Calculated properties

Crystal & Space group & Method & Remark & Highest optical phonon frequency at Γ [cm⁻¹] \\
\hline
Hg$_{7}$S$_{5}$SeTe & No. 160 & PET-OMat-S (machine-learned potential) & without LO-TO splitting & 267 \\
Mn3Fe3PtCo & P4mm & PET-OMat-S (machine-learned potential) & without LO-TO splitting & 270 \\
Pb$_{3}$ZnTe$_{4}$ & No. 166 & PBEsol & without LO-TO splitting & 123 \\
Ag$_{7}$Ni & No. 12 & SevenNet-0 (machine-learned potential) & without LO-TO splitting & 194 \\